{"compound": "Li2WO3(TeO3)", "space_group": "P21/c, #14", "method": "revPBE+D3", "formation enthalpy [eV per atom]": -1.84}